Simulation summary

Al(CH<sub>3</sub>)<sub>2</sub>Cl(ads) → Al(CH<sub>3</sub>)<sub>2</sub>(ads) + Cl(ads) on the Cu(111) surface by optB88-vdW//rev-vdW-DF2 (remark: this method puts whole depositions too far uphill) => reaction energy at infinite separation of the adsorbed species 0.29 eV
elementary step Mo(cyclo[CCHCHCHCHCH])(ads) → Mo(ads) + cyclo[CCHCHCHCHCH](ads) on the Mo(110) surface by rev-vdW-DF2 (remark: this method puts whole depositions too far uphill) => reaction energy at infinite separation of the adsorbed species 0.51 eV
amorphous Si<sub>3</sub>N<sub>4</sub> with 4.3 NH<sub>2</sub> and 4.3 NH per 100 Å² of surface, reaction [C2F3O2]* + Ru(tmm)(CO)3 → [C2F3O2]Ru(tmm)(CO)2* + CO (Ru(tmm)(CO)3 = tricarbonyl(trimethylenemethane)ruthenium) at a full inhibitor layer of CF3COOH (bound by CF3COOH + NH2* → C2O2F3* + NH3; 3.4 per nm²), less one molecule per cell,, cell footprint 1.16 nm² by rev-vdW-DF2//r2SCAN+rVV10 (remark: not checked against measurements; its edge-sharing tetrahedra may be unusually reactive; one patch of a glass that a learned potential made; the separated products may be too high; the slab has a lower form) => ΔE<sub>rxn</sub> (separated reactants → separated products) 1.12 eV
SiH<sub>2</sub>Cl(ads) → SiH<sub>2</sub>(ads) + Cl(ads) on the Ni(111) surface by optB88-vdW//rev-vdW-DF2 (remark: not checked against measurements) => reaction energy at infinite separation of the adsorbed species -0.31 eV
the reaction CH3CH* → CH3C* + H* on Rh(111) by r2SCAN+rVV10//rev-vdW-DF2 (remark: not checked against measurements; the slab's lower magnetic state isn't used) => reaction energy at infinite separation of the adsorbed species -0.84 eV
CH<sub>2</sub>CHCH(a) → C<sub>2</sub>H<sub>2</sub>(a) + CH<sub>2</sub>(a) at the Si-terminated NiSi<sub>2</sub>(111) surface by rev-vdW-DF2 (remark: not checked against measurements) => reaction energy at infinite separation of the adsorbed species 0.93 eV
reaction H2* → 2 H* on Ru(0001) precovered with 1.3 dmpd per nm², 1.59 nm² cell, dmpd: 2,4-dimethylpentadienyl by optB88-vdW//rev-vdW-DF2 (remark: not checked against measurements) => reaction energy at infinite separation of the adsorbed species -0.54 eV
loss of one F atom from adsorbed SiClF to the surface, forming SiCl* and F*, on Si-terminated WSi<sub>2</sub>(112) in the tetragonal phase by optB88-vdW//rev-vdW-DF2 (remark: not checked against measurements) => reaction energy at infinite separation of the adsorbed species -0.20 eV
elementary step Al(CH3)2Cl* + TiI4* → Al(CH3)2ClI* + TiI3* on Al-terminated Al3Ti(110) by optB88-vdW//rev-vdW-DF2 (remark: this method puts whole depositions too far uphill; an adsorbate has partly split) => reaction energy at infinite separation of the adsorbed species -0.18 eV
SiHF<sub>3</sub>* → SiHF<sub>2</sub>* + F* on Co/Si-terminated CoSi(100) by RPBE//rev-vdW-DF2 (remark: not checked against measurements) => reaction energy at infinite separation of the adsorbed species 0.40 eV
HfO<sub>2</sub>(-111) (monoclinic, hydroxylated, terminal OH 2.3/nm², bridging OH 2.3/nm²), reaction HfCl4 → HfCl3* + Cl*, cell footprint 1.31 nm² by r2SCAN+rVV10 (remark: not checked against measurements; other bonds change too) => ΔE, separated reactants → adsorbed products -2.97 eV
methylated amorphous SiO2 (a model of SiOCH), with 2.8 Si-CH3 and 1.4 OH per nm², reaction O-H* + Hf(OiPr)4 → O-Hf(OiPr)3* + iPrOH (Hf(OiPr)4 = tetraisopropoxohafnium), 1.45 nm² cell by rev-vdW-DF2//r2SCAN+rVV10 (remark: not checked against measurements; one patch of a glass that a learned potential made; the slab may have a lower form) => ΔE, separated reactants → adsorbed products -1.56 eV, ΔE<sub>rxn</sub> (separated reactants → separated products) -0.71 eV, byproduct desorption energy, E<sub>des</sub> 0.85 eV
otherwise H-covered Si(001) with a (2×1) reconstruction, reaction GeCl2(g) → GeCl2* (addition to dangling bonds; the Ge atom bridges the two sites) at the two atoms of one dimer (bare Si and bare Si), cell cross-section 2.36 nm² parallel to the surface by HSE06-D3(BJ)//r2SCAN+rVV10 (remark: not checked against measurements) => E<sub>rxn</sub> (product vs. separated reactants) -1.95 eV
the reaction Co(tmeda)Cl* → CoCl* + tmeda* on Al/Co-terminated CoAl(110), tmeda: tetramethylethylenediamine by RPBE//rev-vdW-DF2 (remark: this method puts whole depositions too far uphill; the program warned about an electronic state) => reaction energy at infinite separation of the adsorbed species 0.12 eV
CH<sub>3</sub>C(CH<sub>2</sub>)(CH<sub>3</sub>)N(a) → CH<sub>3</sub>C(CH<sub>3</sub>)N(a) + CH<sub>2</sub>(a) at the Al-terminated Al<sub>3</sub>Ta(110) surface by rev-vdW-DF2 (remark: not checked against measurements) => reaction energy at infinite separation of the adsorbed species 0.12 eV
the reaction Ir(CH2CHCHCH2)* + O* → Ir* + CH2CHCHCH2O* on Ir(211) by r2SCAN+rVV10//rev-vdW-DF2 (remark: this method puts whole depositions too far uphill) => reaction energy at infinite separation of the adsorbed species 0.84 eV